{"formula": "Si6C4SnGe", "sg": "P1", "xc": "r²SCAN", "remark": "doubtful: the cell and its end members may not have kept one structure", "ΔE_mix vs. P21 Si3C2Ge and P21 Si3C2Sn [meV/atom]": 19.94}